{"compound": "WF₆/CH₃-covered tetragonal WSi₂(112) (Si-terminated, 4.8 CH₃/nm²)", "system": "periodic surface cell of 1.24 square nanometres", "method": "rev-vdW-DF2", "longest W-F bond length in the adsorbate [Å]": 1.89}